Simulation summary

aqueous cleavage of the Ge-Ge bond of GeH2(GeH3)-GeH3 (a cluster model of germanium) by acid hydrolysis with H3O⁺, 3 extra explicit H2O, [etchant] = 1 M, direct route, no adduct | ωB97M-V/SMD//B3LYP-D4 (remark: this method missed its lab check; ωB97M-V's barriers for Ge and SiGe are far above those from measured etch rates) | gas-phase electronic contribution to ΔG‡ at 25 °C 155.9 kJ mol⁻¹ | continuum solvation contribution to ΔG‡ at 25 °C -17.0 kJ mol⁻¹ | ΔZPE term of the free-energy barrier ΔG‡ at 25 °C -2.5 kJ mol⁻¹ | thermal enthalpy component of the free energy barrier at 25 °C -2.0 kJ mol⁻¹ | −TΔ‡S (25 °C) 58.2 kJ mol⁻¹
Er-substituted polar orthorhombic ZrO$_2$ with Er on 6.25% of cation sites and 1.56% of the O sites vacant to compensate it, (001)-oriented film, ε = +2% (biaxial), one Zr$_{30}$Er$_2$O$_{63}$ special quasirandom structure, monodomain, x1 along the long cell axis, x3 along P referenced to fluorite | r2SCAN meta-GGA (remark: not checked against measurements) | out-of-plane d$_{33}$,f of a substrate-clamped film -5.78 pm/V
the reaction acac* + HI* → Hacac* + I* on Ni(111), Hacac: acetylacetone (enol), acac: acetylacetonate | harmonic transition-state theory on r2SCAN+rVV10//rev-vdW-DF2 (remark: the same calculation in rev-vdW-DF2 missed its lab check on barriers) | log10 of the forward rate constant in s⁻¹ at 200 °C, per site at unit coverages 12.2 | log10 of the forward rate constant in s⁻¹ at 300 °C, per site at unit coverages 12.3 | log10 of the forward rate constant in s⁻¹ at 400 °C, per site at unit coverages 12.4 | log10 of the backward rate constant in site⁻¹ s⁻¹ at 300 °C and unit coverages 0.2
single Mn atom on free-standing monolayer 1H-MoSe$_2$ with one Se of the top layer substituted by O | rev-vdW-DF2 on r2SCAN+rVV10 geometries (remark: the same calculation in r2SCAN+rVV10 missed its lab check) | binding energy at the global-minimum site with respect to the free atom, positive if bound 1.26 eV | energy at the penetration transition state, referenced to the free atom 0.27 eV | energy of the most strongly bound site measured from the adatom state on the pristine sheet -0.64 eV | transition-state energy for passing through the sheet, relative to an adatom on the pristine sheet 0.88 eV
the gas-phase reaction BMe2(NEt2) → BMe2 + NEt2 | a collision-limit estimate on ωB97M(2)//PBE0-D3(BJ) (remark: not checked against measurements) | maximum possible log10 k∞ at 200 °C, k∞ in s⁻¹ -37.1 | maximum possible log10 k∞ at 300 °C, k∞ in s⁻¹ -27.1 | maximum possible log10 k∞ at 400 °C, k∞ in s⁻¹ -20.0
Si(100)-(2×1):H with one H per dimer atom, reaction Si-H* + Hf(MeCp)2Me2 → Si-Hf(MeCp)2Me* + CH4 (Hf(MeCp)2Me2 = dimethylbis(methylcyclopentadienyl)hafnium), lateral cell area: 1.18 nm² | rev-vdW-DF2//r2SCAN+rVV10 (remark: not checked against measurements) | reaction energy before product desorption, relative to the separated reactants -1.28 eV | reaction energy including product desorption, relative to the separated reactants -1.09 eV | energy of desorption of the volatile product 0.19 eV
cubic elemental rhodium (space group Fm$\bar{3}$m), B step edge (close-packed, triangular microfacet) on the (111) face, obtained from the unreconstructed stepped (221) surface with single-layer steps and 7.7 Å terraces | GGA-PBEsol | step relaxation energy per period (unrelaxed minus relaxed) 92 meV | number of extra broken bonds per step period relative to the terraces (3.20 Å cutoff) 2 | unit cell length along the step edge 2.67 Å | step height 2.18 Å
lone Sb ad-atom on Co(0001) | RPBE (remark: the same calculation in r2SCAN+rVV10 missed its lab check on barriers) | surface migration energy by the hopping mechanism, easiest direction 0.033 eV
Ni3Si (space group Pm-3m), F migration by the interstitial mechanism | RPBE on rescaled r2SCAN geometries (remark: not checked against measurements) | migration energy for three-dimensional diffusion excluding zero-point energy 0.78 eV | 3D diffusion barrier with r2SCAN zero-point correction 0.75 eV
atomic Cl adsorbed on bare anatase TiO2(101), coverage 0.86 per nm² | r2SCAN+rVV10 | surface deformation energy 0.24 eV | interaction energy between the deformed adsorbate and the deformed surface -0.94 eV | ΔE$_c$,nl on adsorption (nonlocal dispersion term) -0.14 eV | ZPE change on adsorption 0.03 eV | maximum harmonic frequency of the adsorbate 193 cm^-1
isolated system of one neutral copper atom and one neutral iridium atom, lowest state found, referenced to the free atoms | scalar-relativistic ωB97M-V (remark: not checked against measurements; lacks spin-orbit coupling, which matters here) | interaction energy ΔE$_{int}$ at 1 Å 156.4 eV | interaction energy ΔE$_{int}$ at 1.1 Å 95.93 eV | interaction energy ΔE$_{int}$ at 1.2 Å 59.09 eV | interaction energy ΔE$_{int}$ at 1.3 Å 36.42 eV | interaction energy ΔE$_{int}$ at 1.4 Å 22.33 eV | interaction energy ΔE$_{int}$ at 1.5 Å 13.46 eV
gas-phase electron-impact dissociative ionization e + CCl$_3$I → CCl$_2$I⁺ + Cl + 2e | ωB97M-V//ωB97X-D3(BJ) | 0 K thermochemical threshold energy 10.68 eV
single Bi atom on free-standing graphene with a six-atom vacancy (one ring removed) whose 6 edge atoms are each terminated by one H | r2SCAN+rVV10 (remark: this method missed its lab check) | binding energy at the global-minimum site with respect to the free atom, positive if bound 0.27 eV | energy at the penetration transition state, referenced to the free atom 1.68 eV | energy at the most stable site relative to bulk Bi 2.28 eV | formation energy of the pass-through transition state, referenced to bulk Bi 4.23 eV | energy of the most strongly bound site measured from the adatom state on the pristine sheet -0.09 eV | transition-state energy for passing through the sheet, relative to an adatom on the pristine sheet 1.86 eV
the transition state of the gas-phase ligand exchange Ru(C2H5)Cp(CO)2 + SiH2Cl2 → RuCpCl(CO)2 + SiH2ClCH2CH3, singlet path | ωB97X-D3(BJ) | breaking Ru–C bond length 2.90 Å | order of the breaking ruthenium-carbon bond from Mayer analysis 0.17 | breaking Si–Cl bond length 2.65 Å | order of the breaking silicon-chlorine bond from Mayer analysis 0.37 | forming Ru–Cl bond length 3.09 Å | forming-bond Ru-Cl Mayer BO 0.26
wurtzite gallium mononitride, Ga$_\text{N}$, charge +2, spin 1, about C3v symmetry, nucleus: Ga with 4 Ga at 2.37 to 2.59 Å, part of the defect and with the most spin | DD-PBE0 on HSE06 geometries | ⁶⁹Ga quadrupolar coupling constant C$_Q$ 96.2 MHz | local spin population from Voronoi analysis 0.735 electrons
gaseous MoOClI⁺, doublet, cation of: chloroiodooxomolybdenum | ωB97X-D3(BJ) | zero-point energy E$_{ZP}$ 0.150 eV
4H-carborundum, S$_\text{C}$, most stable configuration of each charge state | r2SCAN meta-GGA (remark: not checked against measurements) | relaxation volume of the defect with charge +2, electron chemical potential at the VBM 9.9 Å3 | V$_{rel}$ (q = +2, E$_F$ = CBM) 10.6 Å3 | ∂E^f/∂ε$_{biax}$, (001) plane, tensile ε > 0, q = +2, E$_F$ = VBM -327 meV/% | ∂E$_{form}$/∂ε for [100] uniaxial loading with free lateral relaxation, tensile strain positive, charge +2, Fermi energy at the VBM -131 meV/%
second transition state in the aqueous cleavage of the Si-C bond of Si(OH)3-CH2SiH3 (a cluster model of SiC or SiCO) by HF, 4 further explicit waters, etchant at 1 mol/L, dissociative path; at this point: Si-F forms and 2 H transfers | B3LYP-D4/C-PCM | Si–C_LG distance (LG: leaving group) 3.815 Å | imaginary frequency magnitude 90 cm^-1 | forming Si–F bond distance 2.784 Å | ∠(incoming group···central atom–leaving group) 137 degrees
amorphous In-Ga-Zn-O (In:Ga:Zn = 1:1:4), Zn atom (bonded to 4 O; 2.65 Å from the defect) at interstitial H (charge -1; as a hydroxyl; nearest metals Ga at 2.5 Å, Zn at 2.7 Å, In at 2.8 Å, Ga at 3.4 Å and Zn at 3.6 Å) | HSE06 on r2SCAN geometries (remark: such values missed their lab check; a learned potential made the glass; metals trap two of the electrons, and in HSE06 such forms are almost never as stable as charge +1; includes a lasting rearrangement of the glass) | C_Q (e²qQ/h) of ⁶⁷Zn 32.2 MHz
the gas-phase abstraction NbCl5 + SiH3 → NbCl4 + SiH3Cl | ωB97M-V//ωB97X-D3(BJ) (remark: this method missed its lab check on transition metals' reaction enthalpies) | enthalpy change from reactants to products at 298 K -197.9 kJ mol⁻¹ | Gibbs free energy of reaction at 100 °C and 1 bar -204.9 kJ mol⁻¹ | Gibbs free energy of reaction at 200 °C and 1 bar -206.3 kJ mol⁻¹ | Gibbs free energy of reaction at 300 °C and 1 bar -207.6 kJ mol⁻¹ | Gibbs free energy of reaction at 400 °C and 1 bar -208.7 kJ mol⁻¹
GeO$_2$ with an amorphous structure, reaction Ge-O + H2O → Ge-OH + H-O of one molecule with one Ge-O bond, for one representative 1.75 Å Ge–O bond, attacked Ge coordinated by 4 O, leaving O by 2 Ge, Ge–O–Ge angle 122° | PBE0-D3(BJ) on r2SCAN+rVV10 geometries (remark: a learned potential made the glass; the attacked bond doesn't fully break) | calculated electronic gap of the cell at k = 0 in the transition state (TS) 5.63 eV | calculated zone-center band gap of the reacted supercell 5.52 eV
Ru(0001) with one hcp-bound O atom per four top-layer Ru atoms (2×2 periodicity), C atom (bonded to 2 H, O and C; one of 4 alike) of intact adsorbed Si(OEt)4, θ = 0.99 nm⁻² | r2SCAN ΔSCF on r2SCAN+rVV10 geometries (remark: its lab check passed, but had no case like this; the hole is probably overscreened in this small cell) | C 1s binding energy (referenced to the Fermi level, calibrated to one measured line) 286.37 eV
gaseous As(tBu), name: (tert-butyl)arsenic | ωB97M-V//ωB97X-D3(BJ) (remark: not checked against measurements) | vertical ionization energy 8.26 eV | ionization energy (adiabatic, cation rearranged) 7.73 eV | EA_v 0.83 eV | adiabatic electron affinity (AEA) 0.92 eV | vertical detachment energy of the anion 0.91 eV
cubic wolfram (space group Im$\bar{3}$m), Cl–vacancy complex, chlorine with 9 W in its first coordination shell | RPBE on rescaled r2SCAN geometries (remark: not checked against measurements) | binding energy E$_b$ between the vacancy and the Cl interstitial (zero-point vibrations omitted, positive if binding is favourable) 7.00 eV | vacancy trap binding energy for the chlorine interstitial (attraction positive, r2SCAN ZPVE included) 7.05 eV